First-principles data

1. CaNi2Zn3 in P6/mmm, Sn substituting for Zn (site 1 of 2), 11.1% Sn: r²SCAN lattice constant a 9.011 Å, length of lattice vector c 4.065 Å, average distance from the impurity site to the 8 nearest atoms 2.718 Å, volumetric strain based on volume per atom 3.126 %
2. RbAlS$_2$ in Ama2, no. 40, (110) surface plane, 10.5 Å film: N12 (remark: doubtful: it includes the strain energy of another functional's geometry) surface energy per unit area 0.5 J/m2
3. V$_{15}$Ru in Pm$\bar{3}$m, no. 221, neutral vanadium-site vacancy (site 2 of 4), 32-atom cell: r2SCAN+SOC density of states within about 0.4 eV of the Fermi energy 1.341 states/eV per atom
4. Pt3Pd in P63/mmc, (0001) surface, 9.3 Å film: LDA electron work function 6.0 eV
5. MnPdP in P4/nmm, no. 129, neutral Pd-site vacancy, 24-atom cell: HSE06 density of states within about 0.4 eV of the Fermi energy 0.330 states/eV per atom, spin polarisation of the electronic states near the Fermi level 9.55 %, total spin magnetic moment of the cell 20.95 μB, maximum local spin moment 3.062 μB
6. Y$_2$Sc$_3$In$_3$N$_8$ in C2/m, no. 12: r2SCAN0 computed max. energy gap near E$_F$ 3.574 eV, computed E$_{gap}$ (HOMO-LUMO) 3.574 eV
7. Ti$_5$Ni$_3$ in P4/mmm, no. 123, (110) surface plane, 8.4 Å film: LDA (remark: doubtful: it includes the strain energy of another functional's geometry) surface energy per unit area 2.2 J/m2
8. NaGeCl3 in R3c, neutral Ge vacancy, 30-atom cell, from the pure elements: SevenNet-l3i5 (machine-learned potential) ΔE$_f$ 1.2 eV
9. Pd$_6$ZnSi in I4/mmm, no. 139, (100) surface plane, 10.1 Å film: PBEsol surface energy per unit area 1.6 J/m2
10. YSc4AlN6 in C2/m: r²SCAN lattice constant a 10.04 Å, b 4.553 Å, length of lattice vector c 6.381 Å
11. Ca2ZnO3 in Cmc21, (110) surface, 11.2 Å film: EV93 (remark: doubtful: the cells may differ in a second way, such as a distortion that only some of them made, so their differences needn't come from the stated change) CBM depth below vacuum 1.8 eV
12. Cr$_4$SbSe$_8$ in R$\bar{3}$m, no. 166, Cl-on-Se substitution (3-fold site), 1 in 16: PBEsol lattice constant a 7.185 Å, length of lattice vector c 19.68 Å, average distance from the impurity site to the 3 nearest atoms 2.490 Å, volumetric strain based on volume per atom 0.576 %
13. YPd$_4$Au$_3$ in Pmma, no. 51: r²SCAN density of states within about 0.4 eV of the Fermi energy 0.307 states/eV per atom
14. Hf2TiCN2 in P-3m1, neutral N-on-C antisite, 24-atom cell: r²SCAN density of states within about 0.4 eV of the Fermi energy 0.326 states/eV per atom
15. YZrN$_2$ in P4/mmm, no. 123, Ti-on-Y substitution, 1 in 8: HISS density of states within about 0.4 eV of the Fermi energy 0.198 states/eV per atom
16. KAuS3 in C2/c, (001) surface, 13.8 Å film: HISS valence band maximum below the vacuum level 5.8 eV